When I1 La2 Ni2 [#187] (relaxed using the r2SCAN functional) is calculated with r2SCAN + Boltzmann transport with a constant relaxation time (remark: this method missed its lab check on Hall coefficients for a constant mean free path; without dispersion, so weakly bound layers or chains may lie too far apart; the mean Hall coefficient's sign depends on the scattering that is assumed; so anisotropic that a polycrystal's value can lie far from the mean), the ordinary RH (B ∥ a, B → 0, 295 K) is -1.97 ×10⁻¹⁰ m³/C, the low-field ordinary Hall coefficient RH at 295 K for B ∥ c is 10.3 ×10⁻¹⁰ m³/C and the directional mean of the ordinary Hall coefficient for ωcτ ≪ 1 at 295 K (RH < 0 for electrons) is 2.12 ×10⁻¹⁰ m³/C.
We ran HSE06 + Boltzmann transport with a constant mean free path on Ta6 Zn7 [#166] (relaxed using the r2SCAN functional) (remark: the same calculation in r2SCAN missed its lab check) and found that its ordinary RH (B ∥ a, B → 0, 295 K) is -1.18 ×10⁻¹⁰ m³/C, its low-field ordinary Hall coefficient RH at 295 K for B ∥ c is -33.4 ×10⁻¹⁰ m³/C and its directional mean of the ordinary Hall coefficient for ωcτ ≪ 1 at 295 K (RH < 0 for electrons) is -11.9 ×10⁻¹⁰ m³/C.